crystal & symmetry & theory & CIELAB lightness L* & a* & b* & chroma (C*_ab) \\
\hline
Tl2CuAuSe4 & I-4 & r²SCAN+rVV10 & 62 & 1 & 11 & 11 \\
La2Ru2Ge2C & C2/m, no. 12 & r2SCAN & 73 & -1 & 3 & 3 \\
ThCr2Si2-type BaRh2As2 & - & r2SCAN & 69 & 2 & 2 & 3 \\
Y4BiN3 & P63/mmc, no. 194 & r2SCAN & 68 & 5 & 27 & 28 \\